First-principles data

Formula; System; Functional; Remark; Result
reaction Ir(EtCp)(chd)* → Ir(cyclo[CH2CHCHCHCHCH])(EtCp)* + H* on Ir(111) precovered with 5.0 O per nm²; 1.61 nm² cell, chd: 1,3-cyclohexadiene; r²SCAN+rVV10//rev-vdW-DF2; "the same calculation in rev-vdW-DF2 missed its lab check on clean surfaces' barriers; an adsorbed state may be short-lived"; activation barrier from the adsorbed reactant 0.45 eV
bond-breaking step that turns adsorbed CH3C(CH)N into adsorbed CH2C(CH)N plus hydrogen adatom on Co/Si-terminated CoSi2(110); -; rev-vdW-DF2; this method missed its lab check; activation barrier from the adsorbed reactant 0.98 eV
reaction Al(CH3CH(CH2)CH3)2(iPr-amd)* → Al(CH3CH(CH2)CH3)2* + iPr-amd* on Al-terminated NiAl(100); iPr-amd: N,N'-diisopropylacetamidinate; r²SCAN+rVV10//rev-vdW-DF2; the same calculation in rev-vdW-DF2 missed its lab check; "activation barrier from the adsorbed reactant 0.34 eV; energy of the transition state relative to the gas-phase reactant -1.94 eV"
reaction Ni(CH2CHCH2)(Cp)* → Ni(CH2CHCH)(Cp)* + H* on Ni/Si-terminated NiSi(111) precovered with 1.7 CH2CHCH2 per nm²; cell cross-section 1.16 nm^2; r²SCAN+rVV10//rev-vdW-DF2; the same calculation in rev-vdW-DF2 missed its lab check on clean surfaces' barriers; "activation barrier from the adsorbed reactant 1.13 eV; energy of the transition state relative to the gas-phase reactant -0.90 eV"